{"compound": "InGaAlP3", "space_group": "P3m1", "system": "on the lattice of InGaAlAs3", "method": "PET-MAD-S 1.6+D3(BJ) (machine-learned potential)", "elastic constant C44 [GPa]": 34.82, "Poisson's ratio (Hill average)": 0.186, "longitudinal speed of sound in a polycrystal [km/s]": 5.382, "transverse speed of sound in a polycrystal [km/s]": 3.344, "elastic Debye temperature [K]": 378.9}
{"compound": "PtCd₂", "space_group": "Fm3̄m", "method": "DFT-PBE", "elastic constant C44 [GPa]": 14.90, "Poisson's ratio (Hill average)": 0.413, "longitudinal speed of sound in a polycrystal [km/s]": 3.123, "transverse speed of sound in a polycrystal [km/s]": 1.200, "elastic Debye temperature [K]": 143.5}
{"compound": "Ga2NAs", "space_group": "P-4m2", "system": "on the lattice of Ga2NP", "method": "DFT-PBEsol", "elastic constant C44 [GPa]": 67.15}
{"compound": "CGeSi₁₄", "space_group": "P4̄2m", "method": "MACE-MPA-0 (machine-learned potential)", "elastic constant C44 [GPa]": 60.14}
{"compound": "Tl₆Sb₅Bi", "space_group": "P4̄m2", "system": "cell parameters taken from In₆Sb₅Bi", "method": "PET-OMAD-S (machine-learned potential)", "elastic constant C44 [GPa]": 21.41}
{"compound": "SnGe", "space_group": "P63mc", "method": "SevenNet-0 (machine-learned potential)", "elastic constant C44 [GPa]": 11.45}
{"compound": "cubic ZnSe", "method": "DFT-r2SCAN", "elastic constant C44 [GPa]": 42.48, "Poisson's ratio (Hill average)": 0.298, "longitudinal speed of sound in a polycrystal [km/s]": 4.490, "transverse speed of sound in a polycrystal [km/s]": 2.410, "elastic Debye temperature [K]": 283.4, "experiment": "C44 = 40.6 GPa (zinc blende), Poisson's ratio = 0.28 (polycrystal, CVD), longitudinal speed of sound = 4.58 km/s, transverse speed of sound = 2.46 km/s, Debye temperature = 271 K"}
{"compound": "Pb3S2Se", "space_group": "P-3m1", "method": "DFT-PBE", "elastic constant C44 [GPa]": 42.87, "Poisson's ratio (Hill average)": 0.252, "longitudinal speed of sound in a polycrystal [km/s]": 3.480, "transverse speed of sound in a polycrystal [km/s]": 2.003, "elastic Debye temperature [K]": 218.1}